Computed values

r2SCAN predicts that the (20-1) surface of La4Ce7O20 [P-1] has a surface formation energy of 0.80 J/m².
r2SCAN+rVV10 predicts that the (20$\bar{2}$1) surface of AcBiLi [P$\bar{6}$m2] has a surface formation energy of 0.87 J/m².
r2SCAN gives As$_{2}$MgNi$_{5}$ [Immm] a mass per unit volume of 7.39 g/cc, a formation energy ΔE$_{cp}$ relative to the most competing phases of 40 meV atom⁻¹, an E$_{coh}$ per atom of 4.08 eV/atom and an electronic DOS g(E$_{F}$) of 0.59 per eV per atom.
r2SCAN predicts that CoPt$_{2}$Ti [P4/mmm] has a G of 126 GPa and an E-modulus of 319 GPa.